Simulation summary

Calculations on a Ta$_{\mathrm{i}}$ center in m-HfO$_{2}$ (in the q = -1 charge state) with DFT (r2SCAN) (remark: such values missed their lab check, which had only other elements; the frozen core may make Hf's shifts 10 to 20% too large) yield an initial-state Hf 4f core-level shift ΔE$_{B}$ with respect to the perfect crystal for the atom at 3.3 Å from the defect centre of -0.07 eV and an initial-state Hf 4f core-level shift ΔE$_{B}$ with respect to the perfect crystal for the atom at 4.9 Å from the defect centre of -0.55 eV.
With DFT (r2SCAN), we obtain for La on Hf's site in HfZrO4 (space group Pc) (polar orthorhombic phase, Hf and Zr in alternate (001) planes, charge -1) (remark: such values missed their lab check, which had only other elements; the frozen core may make Hf's shifts 10 to 20% too large) an initial-state Hf 4f core-level shift ΔE$_{B}$ with respect to the perfect crystal for the atom at 3.6 Å from the defect centre of -0.18 eV and an initial-state Hf 4f core-level shift ΔE$_{B}$ with respect to the perfect crystal for the atom at 3.8 Å from the defect centre of -0.25 eV.